First-principles data

Formula	System	Functional	Remark	Core-level Ga 2p3/2 binding-energy shift (relative to the substrate's own line) [eV]	Initial-state part of the Ga 2p3/2 shift (relative to the substrate's own line) [eV]	Final-state (screening) part of the Ga 2p3/2 shift (relative to the substrate's own line) [eV]
amorphous InGaZnO4 with 6.9 OH per nm²	surface Ga atom (bonded to 4 O; 2.0 Å below the surface's top heavy atom; one of 2 alike)	r²SCAN ΔSCF on r²SCAN+rVV10 geometries	its lab check passed, but had no case like this; one small patch, and a learned potential made the glass; the surface is metastable, as it has a lower form	0.18	-0.20	0.38